Computed values

When a Pbcn ZrO$_{2}$ (111) slab in vacuum (5 cation layers) (4 adsorbed H$_{2}$O per face per 48 Å² surface unit cell, indices based on a 5.0 × 5.6 × 5.2 Å unit cell) is calculated with one-shot HSE06 on r2SCAN+rVV10 orbitals and geometries (remark: this method missed its lab check; the Pbcn crystal isn't quite a minimum; some molecules are loosely bound and turn easily; sensitive to the arrangement of H; the k-mesh can miss a band edge), the ionisation energy (from the bulk band edge, mean of both faces) is 7.94 eV. When a free-standing (111) film of 5 cation layers cut from polar orthorhombic (Pca21) HfO2 (polar axis c, at +3% biaxial strain, with 1 × (OH⁻ added on the positive face and H⁺ added on the negative face) per 48 Å² cell) is calculated with one-shot HSE06 on r2SCAN+rVV10 orbitals and geometries (remark: not checked against measurements; sensitive to the arrangement of H; the k-mesh can miss a band edge), the ionisation energy (polarization's positive face) is 7.66 eV, the ionisation energy (polarization's negative face) is 6.79 eV, the electron affinity (polarization's positive face) is 1.96 eV, the electron affinity (polarization's negative face) is 1.09 eV and the calculated band gap (counting any surface states) is 5.7 eV. We ran one-shot HSE06 on r2SCAN+rVV10 orbitals and geometries on an isolated slab with 8 metal-atom layers built from bulk P42/nmc Hf$_{0.5}$Zr$_{0.5}$O$_{2}$ in the (112) orientation (Miller indices referred to a 3.6 × 3.6 × 5.2 Å cell, alternating Hf and Zr planes, 1 O each replaced by 2 Cl per surface per 37 Å² cell) (remark: not checked against measurements; the film left that phase as it relaxed, and what it became depends on the search; the k-mesh can miss a band edge) and found that its ionisation energy (mean of both faces) is 9.04 eV, its electron affinity (mean of both faces) is 3.84 eV and its calculated band gap (counting any surface states) is 5.2 eV.